Calculated properties

Ge$_3$Se$_5$F$_2$(001) surface in No. 4
functional: r2SCAN+rVV10
semilocal electron affinity: 5.54 eV
semilocal ionisation energy: 7.16 eV

Nb$_{15}$O$_{37}$ in No. 12
functional: r2SCAN
bulk modulus: 167 GPa

Lu$_2$ZnSe$_4$ in No. 62
functional: r2SCAN
shear modulus: 29 GPa
Young's modulus: 75 GPa

Y$_2$ThNi$_2$(10$\bar{1}$) surface in No. 12
functional: r2SCAN
surface energy: 1.0 J/m²

HfTi$_2$N$_3$(110) surface in No. 139
functional: r2SCAN
work function: 2.4 eV

Sr$_3$Sc$_2$N$_4$(001) surface in No. 52
functional: r2SCAN
surface energy: 0.7 J/m²

Ca7Mg2Te4Se5 in Imm2, Na on Ca's site
functional: the study of a defect (r2SCAN, against HSE06's band edges)
defect's formation energy in mid-gap, under the growth that favours it: -0.55 eV

Zn$_7$Ge(SH)$_8$Cl$_8$ in No. 1, gap: HSE06
functional: the Bethe-Salpeter equation (on r2SCAN's bands)
binding energy of the lowest singlet exciton by the Bethe-Salpeter equation: 1.104 eV
height of the first bright exciton above the lowest singlet: 0.000 meV
separation of the lowest singlet from the first that isn't dark: 0.000 meV
total oscillator strength of the first bright exciton: 0.48 per nm³
best-polarised oscillator strength of the first bright exciton: 1.4 per nm³
height of the lowest singlet exciton above the lowest triplet: 964.6 meV

BaAl$_3$O(BO$_3$)$_3$ in No. 198
functional: r2SCAN
formation energy: -3.0 eV per atom

La$_3$RuPt$_2$In$_3$(230) surface in No. 62
functional: r2SCAN
adsorption energy of whole CH4 in r2SCAN: -0.23 eV

Mo$_4$Ga$_2$C$_3$(0001) surface in No. 187, slab: large
functional: r2SCAN
adsorption energy of H2O by r2SCAN: -0.55 eV
adsorption energy of NH3 by r2SCAN: -0.91 eV
adsorption energy of H2O less that of NH3 by r2SCAN: 0.37 eV

Cu$_3$PaTe$_4$ in No. 215
functional: r2SCAN+rVV10
volume: 28 Å³ per atom

Mg$_2$CuZn$_3$(311) surface in No. 212
functional: r2SCAN
adsorption energy of H by r2SCAN: -0.25 eV
adsorption energy of CH3 by r2SCAN: 0.64 eV
adsorption energy of H less that of CH3 by r2SCAN: -0.90 eV

PaHf2O2N3 in Cmcm, (041) surface
functional: r2SCAN
surface energy: 1.2 J/m²

Ce6Cu2ZrO16 in Fddd
functional: r2SCAN+U
magnetic moment: 0.0 μB per atom

Ti$_{11}$Ta$_7$Sn$_9$C$_{12}$ in No. 157
functional: r2SCAN
shear modulus: 100 GPa
Young's modulus: 249 GPa